First-principles data

With PET-MAD (a learned potential), we obtain for a Σ9(114) grain boundary in Cu with its tight atom taken out, in a 2-fold cell a GB excess volume of 0.285 Å.